Simulation summary

When the hexagonal tantalum disilicide (0001) surface (space group No. 181) is calculated with rev-vdW-DF2 (remark: not checked against measurements), the WF is 4.45 eV. Experimentally, TaSi2 (P6222) has a work function of 4.71 eV (298 K).

When B on Si's site in 4H-SiC (space group P63mc) (4H polytype, charge 0, spin 1/2, on the hexagonal site of Si, about Cs symmetry, nucleus: C with 4 Si at 1.88 to 1.89 Å, 2.96 Å from the atom with the most spin) is calculated with PBEsol on HSE06 geometries, the isotropic HFCC for ¹³C is 7.61 MHz, the dipolar part of the ¹³C hyperfine interaction, (A∥ − A_iso)/2 is 4.56 MHz and the net spin within the atom's Voronoi cell is 0.042 electrons.

We ran transition-state theory on optB88-vdW//r²SCAN+rVV10 on the reaction [CHO2]* + HfCl4 → Cl* + [CHO2]HfCl3 at a full inhibitor layer of HCOOH (bound by HCOOH + NH2* → CHO2* + NH3; 4.3 per nm²), less one molecule per cell, on amorphous Si3N4 with 4.3 NH2 and 4.3 NH per nm² (1.16 nm² cell, gas at 10 Pa) (remark: not checked against measurements; its edge-sharing tetrahedra may be unusually reactive; one patch of a glass that a learned potential made; the slab has a lower form; with estimated vibrations) and found that its Arrhenius desorption energy E_des of the gaseous product, T = 250 °C is 1.18 eV and its log10 of the desorption rate constant of the gaseous product in s⁻¹ at 250 °C is 7.5.

We ran DD-PBE0 on HSE06 geometries on a V_{O} center in rutile (titanium(IV) oxide) (charge 0, spin 1, about C1 symmetry, nucleus: Ti with 6 O at 1.98 to 2.05 Å, 5.45 Å from the atom with the most spin) (remark: hardly checked against measurements for such a metal; the orbital term is left out, and may be large) and found that its ⁴⁷Ti anisotropic hyperfine coupling b (A∥ = a + 2b) is 5.22 MHz.

We ran PBE0-D3(BJ)//ωB97X-D3(BJ) on the gas-phase dissociative ionization e⁻ + GaH3(C2H4) → GaH3⁺ (as loosely held pieces) + C2H4 + 2 e⁻ (remark: not checked against measurements) and found that its thermochemical onset at 0 K is 10.48 eV.

When an In atom (bonded to 6 O; 3.86 Å from the defect) at an O vacancy holding two H (charge +2; as one H on metal and a hydroxyl; the missing O was bonded to 1 In, 1 Ga and 2 Zn; nearest metals Ga at 1.9 Å, Zn at 2.0 Å, Zn at 2.2 Å, In at 3.1 Å and Ga at 3.5 Å) in In-Ga-Zn oxide (amorphous, 1:3:6 metal atomic ratio) is calculated with HSE06 on r²SCAN geometries (remark: such values missed their lab check, which had only other elements; a learned potential made the glass; the sign means little, as η is near 1), the ¹¹⁵In C_Q is -178 MHz.

We ran HSE06-D3(BJ)//r²SCAN+rVV10 on the reaction [C2H2N3]* + Mo(CO)6 → [C2H2N3]Mo(CO)5* + CO at a full inhibitor layer of 1,2,4-triazole (bound by triazole + OH* → C2H2N3* + H2O; 3.4 per nm²), less one molecule per cell, on a-SiO2 (4.1 OH/nm²) (1.45 nm² cell) (remark: not checked against measurements; from a constrained structure, not a true saddle; one patch of a glass that a learned potential made; the slab has a lower form) and found that its saddle-point energy relative to the isolated reactants is 0.74 eV and its activation barrier relative to the adsorbed state is 1.47 eV.

We ran rev-vdW-DF2 on Zr(cyclo[CCHCHCHCH])(N(CH3)2)3 adsorbed on Si-terminated ZrSi2(021) (axes c < a < b) (remark: some starts fell apart, so it may be short-lived) and found that its shortest interfacial Zr–Si bond, adsorbate Zr to surface Si is 2.97 angstrom, its shortest Zr(adsorbate)–Zr(surface) bond length is 3.35 angstrom, its shortest interfacial N–Si bond, adsorbate N to surface Si is 1.91 angstrom, its shortest interfacial C–Si bond, adsorbate C to surface Si is 1.95 angstrom, its shortest interfacial C–Zr bond, adsorbate C to surface Zr is 2.64 angstrom and its longest intra-adsorbate Zr-N bond length is 2.35 angstrom.